First-principles data

| formula | space group | case | method | remark | net spin moment [μ_B/atom] |
|---|---|---|---|---|---|
| tetragonal Mn<sub>3</sub>Fe<sub>3</sub>Pt<sub>2</sub>Ni<sub>2</sub> | P4mm, no. 99 | - | LDA | - | 1.70 |
| triclinic Mn<sub>2</sub>NiO<sub>2</sub>F<sub>5</sub> | P-1, no. 2 | - | r²SCAN | - | 0.90 |
| MnNi12Ag3 | P4/mmm | - | HSE | doubtful: the cells may be in different spin or electronic states, so their differences needn't come from the stated change | 0.83 |
| trigonal BaRhSbO<sub>6</sub> | P-31c, no. 163 | - | MS0 | - | 0.22 |
| Ba2SrFeO6 | Fm-3m | - | r²SCAN | - | 0.40 |
| rhombohedral RbEuSe<sub>2</sub> | R-3m, no. 166 | - | GGA-PBEsol | - | 1.50 |
| orthorhombic Cr<sub>2</sub>Co<sub>3</sub>Ir<sub>3</sub> | Fmmm, no. 69 | +2.25% uniaxial strain along [100], other dimensions held | SOGGA | doubtful | 0.03 |
| trigonal VZrPt<sub>2</sub>S<sub>8</sub> | P3m1, no. 156 | at 1.5 GPa | SCAN | - | 0.09 |
| trigonal Hf<sub>3</sub>FeCo<sub>2</sub> | P-3m1, no. 164 | - | GGA-PBEsol | - | 0.32 |
| tetragonal NdOI | P4/nmm, no. 129 | - | optB88-vdW+U | - | 1.00 |
| trigonal IrCo<sub>5</sub>Ni<sub>4</sub> | P3m1, no. 156 | at 7.5 GPa | GGA-PBEsol | - | 1.09 |
| Co2Cu | I4/mcm | - | MS-PBEl | - | 1.21 |